Computed values

Q: What does r²SCAN+rVV10 give for a (110)-oriented Cr3Mn2 surface (I4/mmm)?
A: The work function is 4.79 eV.